Simulation summary

1. HfY$_2$B$_6$ (R-3m): DFT-PBEsol ρ$_{calc}$ 7.019 g/cc, mean NN distance 2.085 Å, unit-cell parameter a 5.587 Å, cell parameter along the c axis 11.06 Å, average bond length from Y to its 12 closest atoms 2.624 Å, average bond length from Hf to its 12 closest atoms 2.613 Å
2. AlZr$_3$Hf$_4$ (P-6m2): DFT-PBEsol ρ$_{calc}$ 9.984 g/cc, mean NN distance 3.056 Å, unit-cell parameter a 6.244 Å, cell parameter along the c axis 4.998 Å, average bond length from Zr to its 12 closest atoms 3.106 Å, average bond length from Al to its 12 closest atoms 3.087 Å